DFT results

Formula & Space group & Method & Result \\
\hline
MgBe3Te4 & I-42m & r²SCAN & density 4.63 g/cm³; energy above competing phases 49 meV/atom; cohesive energy 3.34 eV/atom \\
Ge₃Pd₅ & C2/c & r²SCAN & density 10.05 g/cm³; energy above competing phases 83 meV/atom; cohesive energy 4.43 eV/atom; states at Fermi level 0.33 per eV per atom \\